Simulation summary

BaAl2 in Fd-3m, at the r2SCAN equilibrium geometry by r2SCAN + SOC + Boltzmann transport with a constant mean free path (remark: the same calculation in r2SCAN missed its lab check; the mean Hall coefficient's sign depends on the scattering that is assumed) => ordinary R_H (295 K, B → 0) 4.11 ×10⁻¹⁰ m³/C
La3MgBi5 in P63/mcm, at the r2SCAN equilibrium geometry by LAK + Boltzmann transport with a constant mean free path (remark: the same calculation in r2SCAN missed its lab check; without dispersion, so weakly bound layers or chains may lie too far apart; a component's sign depends on the scattering that is assumed) => weak-field ordinary Hall coefficient at 295 K with the magnetic field along the a axis -3.73 ×10⁻¹⁰ m³/C, initial slope dρ_H/dB of the ordinary Hall resistivity at 295 K for B ∥ c (negative if electron-like) 15.8 ×10⁻¹⁰ m³/C, ordinary Hall effect (OHE) coefficient averaged over orientations at 295 K (weak field, negative for electrons) 2.79 ×10⁻¹⁰ m³/C
TlCu2Se2 in I4/mmm, at the r2SCAN equilibrium geometry by HSE06 + Boltzmann transport with a constant mean free path (remark: the same calculation in r2SCAN missed its lab check; so anisotropic that a polycrystal's value can lie far from the mean) => weak-field ordinary Hall coefficient at 295 K with the magnetic field along the a axis 2.34 ×10⁻¹⁰ m³/C, initial slope dρ_H/dB of the ordinary Hall resistivity at 295 K for B ∥ c (negative if electron-like) 3.82 ×10⁻¹⁰ m³/C, ordinary Hall effect (OHE) coefficient averaged over orientations at 295 K (weak field, negative for electrons) 2.83 ×10⁻¹⁰ m³/C
LaGa2 in P6/mmm, at the r2SCAN equilibrium geometry by HSE06 + Boltzmann transport with a constant mean free path (remark: the same calculation in r2SCAN missed its lab check; the lattice has imaginary phonons at 295 K in one or more functionals; a component's sign depends on the scattering that is assumed) => weak-field ordinary Hall coefficient at 295 K with the magnetic field along the a axis 0.454 ×10⁻¹⁰ m³/C, initial slope dρ_H/dB of the ordinary Hall resistivity at 295 K for B ∥ c (negative if electron-like) -0.454 ×10⁻¹⁰ m³/C, ordinary Hall effect (OHE) coefficient averaged over orientations at 295 K (weak field, negative for electrons) 0.152 ×10⁻¹⁰ m³/C
CaCu5-type LaCu5 in P6/mmm, r2SCAN structure by LAK + Boltzmann transport with a constant mean free path (remark: the same calculation in r2SCAN missed its lab check; a component's sign depends on the scattering that is assumed; so anisotropic that a polycrystal's value can lie far from the mean) => weak-field ordinary Hall coefficient at 295 K with the magnetic field along the a axis -0.677 ×10⁻¹⁰ m³/C, initial slope dρ_H/dB of the ordinary Hall resistivity at 295 K for B ∥ c (negative if electron-like) -7.56 ×10⁻¹⁰ m³/C, ordinary Hall effect (OHE) coefficient averaged over orientations at 295 K (weak field, negative for electrons) -2.97 ×10⁻¹⁰ m³/C
SrMg in Pm-3m, at the r2SCAN equilibrium geometry by LAK + Boltzmann transport with a constant mean free path (remark: the same calculation in r2SCAN missed its lab check) => ordinary R_H (295 K, B → 0) 0.981 ×10⁻¹⁰ m³/C
NiGe2 in Cmce, r2SCAN structure, axes c < b < a by r2SCAN + SOC + Boltzmann transport with a constant relaxation time (remark: the same calculation in r2SCAN missed its lab check on Hall coefficients for a constant mean free path) => weak-field ordinary Hall coefficient at 295 K with the magnetic field along the a axis 3.62 ×10⁻¹⁰ m³/C, ordinary low-field Hall coefficient R_H for B ∥ b at 295 K (negative for electrons) -0.969 ×10⁻¹⁰ m³/C, initial slope dρ_H/dB of the ordinary Hall resistivity at 295 K for B ∥ c (negative if electron-like) -1.58 ×10⁻¹⁰ m³/C, ordinary Hall effect (OHE) coefficient averaged over orientations at 295 K (weak field, negative for electrons) 0.356 ×10⁻¹⁰ m³/C
Sc4BCl6 in Pbam, structure optimized with r2SCAN, axes chosen so that b > a > c by LAK + Boltzmann transport with a constant relaxation time (remark: the same calculation in r2SCAN missed its lab check on Hall coefficients for a constant mean free path; so anisotropic that a polycrystal's value can lie far from the mean) => weak-field ordinary Hall coefficient at 295 K with the magnetic field along the a axis -13.8 ×10⁻¹⁰ m³/C, ordinary low-field Hall coefficient R_H for B ∥ b at 295 K (negative for electrons) -13.9 ×10⁻¹⁰ m³/C, initial slope dρ_H/dB of the ordinary Hall resistivity at 295 K for B ∥ c (negative if electron-like) -123 ×10⁻¹⁰ m³/C, ordinary Hall effect (OHE) coefficient averaged over orientations at 295 K (weak field, negative for electrons) -50.2 ×10⁻¹⁰ m³/C
Hf5GaSn3 in P63/mcm, r2SCAN structure by r2SCAN + SOC + Boltzmann transport with a constant mean free path (remark: the same calculation in r2SCAN missed its lab check; so anisotropic that a polycrystal's value can lie far from the mean) => weak-field ordinary Hall coefficient at 295 K with the magnetic field along the a axis 0.818 ×10⁻¹⁰ m³/C, initial slope dρ_H/dB of the ordinary Hall resistivity at 295 K for B ∥ c (negative if electron-like) -2.34 ×10⁻¹⁰ m³/C, ordinary Hall effect (OHE) coefficient averaged over orientations at 295 K (weak field, negative for electrons) -0.235 ×10⁻¹⁰ m³/C
SrAl2Ge2 in P-3m1, at the r2SCAN equilibrium geometry by r2SCAN + SOC + Boltzmann transport with a constant relaxation time (remark: the same calculation in r2SCAN missed its lab check on Hall coefficients for a constant mean free path; its Fermi surface is small, so slight doping could change this greatly; it has a gap, or nearly one, in some functional, so may be no metal; the mean Hall coefficient's sign depends on the scattering that is assumed; so anisotropic that a polycrystal's value can lie far from the mean) => weak-field ordinary Hall coefficient at 295 K with the magnetic field along the a axis -7.04 ×10⁻¹⁰ m³/C, initial slope dρ_H/dB of the ordinary Hall resistivity at 295 K for B ∥ c (negative if electron-like) -37.8 ×10⁻¹⁰ m³/C, ordinary Hall effect (OHE) coefficient averaged over orientations at 295 K (weak field, negative for electrons) -17.3 ×10⁻¹⁰ m³/C
NaPb3 in Pm-3m, at the r2SCAN equilibrium geometry by r2SCAN + Boltzmann transport with a constant mean free path (remark: this method missed its lab check) => ordinary R_H (295 K, B → 0) -0.975 ×10⁻¹⁰ m³/C
Lu4Rh7Ge6 in Im-3m, r2SCAN structure by PBEsol + Boltzmann transport with a constant relaxation time (remark: the same calculation in r2SCAN missed its lab check on Hall coefficients for a constant mean free path; the mean Hall coefficient's sign depends on the scattering that is assumed) => ordinary R_H (295 K, B → 0) 0.148 ×10⁻¹⁰ m³/C
NiPdGe in P4/nmm, at the r2SCAN equilibrium geometry by r2SCAN + Boltzmann transport with a constant relaxation time (remark: this method missed its lab check on Hall coefficients for a constant mean free path; the mean Hall coefficient's sign depends on the scattering that is assumed) => weak-field ordinary Hall coefficient at 295 K with the magnetic field along the a axis -0.079 ×10⁻¹⁰ m³/C, initial slope dρ_H/dB of the ordinary Hall resistivity at 295 K for B ∥ c (negative if electron-like) 0.616 ×10⁻¹⁰ m³/C, ordinary Hall effect (OHE) coefficient averaged over orientations at 295 K (weak field, negative for electrons) 0.153 ×10⁻¹⁰ m³/C
hcp Mg in P63/mmc, r2SCAN structure by LAK + Boltzmann transport with a constant mean free path (remark: the same calculation in r2SCAN missed its lab check; a component's sign depends on the scattering that is assumed) => weak-field ordinary Hall coefficient at 295 K with the magnetic field along the a axis -0.023 ×10⁻¹⁰ m³/C, initial slope dρ_H/dB of the ordinary Hall resistivity at 295 K for B ∥ c (negative if electron-like) 0.384 ×10⁻¹⁰ m³/C, ordinary Hall effect (OHE) coefficient averaged over orientations at 295 K (weak field, negative for electrons) 0.113 ×10⁻¹⁰ m³/C
pyrite-type NiAs2 in Pa-3, r2SCAN structure by LAK + Boltzmann transport with a constant relaxation time (remark: the same calculation in r2SCAN missed its lab check on Hall coefficients for a constant mean free path) => ordinary R_H (295 K, B → 0) 38.7 ×10⁻¹⁰ m³/C
LuCd2 in P6/mmm, at the r2SCAN equilibrium geometry by r2SCAN + SOC + Boltzmann transport with a constant mean free path (remark: the same calculation in r2SCAN missed its lab check; the lattice has imaginary phonons at 295 K in one or more functionals; the mean Hall coefficient's sign depends on the scattering that is assumed) => weak-field ordinary Hall coefficient at 295 K with the magnetic field along the a axis -1.68 ×10⁻¹⁰ m³/C, initial slope dρ_H/dB of the ordinary Hall resistivity at 295 K for B ∥ c (negative if electron-like) 2.66 ×10⁻¹⁰ m³/C, ordinary Hall effect (OHE) coefficient averaged over orientations at 295 K (weak field, negative for electrons) -0.236 ×10⁻¹⁰ m³/C
Zr5GaSn3 in P63/mcm, at the r2SCAN equilibrium geometry by r2SCAN + SOC + Boltzmann transport with a constant mean free path (remark: the same calculation in r2SCAN missed its lab check; the mean Hall coefficient's sign depends on the scattering that is assumed; may not be converged; so anisotropic that a polycrystal's value can lie far from the mean) => weak-field ordinary Hall coefficient at 295 K with the magnetic field along the a axis -0.047 ×10⁻¹⁰ m³/C, initial slope dρ_H/dB of the ordinary Hall resistivity at 295 K for B ∥ c (negative if electron-like) -0.349 ×10⁻¹⁰ m³/C, ordinary Hall effect (OHE) coefficient averaged over orientations at 295 K (weak field, negative for electrons) -0.148 ×10⁻¹⁰ m³/C
Nb3Ga2 in P4/mbm, r2SCAN structure by PBEsol + Boltzmann transport with a constant mean free path (remark: the same calculation in r2SCAN missed its lab check; so anisotropic that a polycrystal's value can lie far from the mean) => weak-field ordinary Hall coefficient at 295 K with the magnetic field along the a axis 5.72 ×10⁻¹⁰ m³/C, initial slope dρ_H/dB of the ordinary Hall resistivity at 295 K for B ∥ c (negative if electron-like) -3.23 ×10⁻¹⁰ m³/C, ordinary Hall effect (OHE) coefficient averaged over orientations at 295 K (weak field, negative for electrons) 2.73 ×10⁻¹⁰ m³/C
Rh3Se8 in R-3, r2SCAN structure by r2SCAN + Boltzmann transport with a constant relaxation time (remark: this method missed its lab check on Hall coefficients for a constant mean free path; so anisotropic that a polycrystal's value can lie far from the mean) => weak-field ordinary Hall coefficient at 295 K with the magnetic field along the a axis -4.57 ×10⁻¹⁰ m³/C, initial slope dρ_H/dB of the ordinary Hall resistivity at 295 K for B ∥ c (negative if electron-like) -12.3 ×10⁻¹⁰ m³/C, ordinary Hall effect (OHE) coefficient averaged over orientations at 295 K (weak field, negative for electrons) -7.14 ×10⁻¹⁰ m³/C
pyrite-type SiP2 in Pa-3, r2SCAN structure by HSE06 + Boltzmann transport with a constant mean free path (remark: the same calculation in r2SCAN missed its lab check; the mean Hall coefficient's sign depends on the scattering that is assumed) => ordinary R_H (295 K, B → 0) 17.8 ×10⁻¹⁰ m³/C
Li4RhH5 in I4/mmm, at the r2SCAN equilibrium geometry by r2SCAN + Boltzmann transport with a constant mean free path (remark: this method missed its lab check) => weak-field ordinary Hall coefficient at 295 K with the magnetic field along the a axis -0.042 ×10⁻¹⁰ m³/C, initial slope dρ_H/dB of the ordinary Hall resistivity at 295 K for B ∥ c (negative if electron-like) -6.30 ×10⁻¹⁰ m³/C, ordinary Hall effect (OHE) coefficient averaged over orientations at 295 K (weak field, negative for electrons) -2.13 ×10⁻¹⁰ m³/C
AlB2 in P6/mmm, r2SCAN structure by PBEsol + Boltzmann transport with a constant relaxation time (remark: the same calculation in r2SCAN missed its lab check on Hall coefficients for a constant mean free path) => weak-field ordinary Hall coefficient at 295 K with the magnetic field along the a axis -1.37 ×10⁻¹⁰ m³/C, initial slope dρ_H/dB of the ordinary Hall resistivity at 295 K for B ∥ c (negative if electron-like) 0.401 ×10⁻¹⁰ m³/C, ordinary Hall effect (OHE) coefficient averaged over orientations at 295 K (weak field, negative for electrons) -0.778 ×10⁻¹⁰ m³/C
Li5Sn2 in R-3m, at the r2SCAN equilibrium geometry by r2SCAN + Boltzmann transport with a constant relaxation time (remark: this method missed its lab check on Hall coefficients for a constant mean free path) => weak-field ordinary Hall coefficient at 295 K with the magnetic field along the a axis 4.11 ×10⁻¹⁰ m³/C, initial slope dρ_H/dB of the ordinary Hall resistivity at 295 K for B ∥ c (negative if electron-like) 3.53 ×10⁻¹⁰ m³/C, ordinary Hall effect (OHE) coefficient averaged over orientations at 295 K (weak field, negative for electrons) 3.92 ×10⁻¹⁰ m³/C
HgTaS2 in R-3m, at the r2SCAN equilibrium geometry by HSE06 + Boltzmann transport with a constant relaxation time (remark: the same calculation in r2SCAN missed its lab check on Hall coefficients for a constant mean free path; without dispersion, so weakly bound layers or chains may lie too far apart; the lattice has imaginary phonons at 295 K in one or more functionals; so anisotropic that a polycrystal's value can lie far from the mean) => weak-field ordinary Hall coefficient at 295 K with the magnetic field along the a axis -1.73 ×10⁻¹⁰ m³/C, initial slope dρ_H/dB of the ordinary Hall resistivity at 295 K for B ∥ c (negative if electron-like) -3.13 ×10⁻¹⁰ m³/C, ordinary Hall effect (OHE) coefficient averaged over orientations at 295 K (weak field, negative for electrons) -2.19 ×10⁻¹⁰ m³/C